Computed values

[linear response in r²SCAN] RbAg2In9 (space group I41/amd): electron-phonon coupling strength = 1.36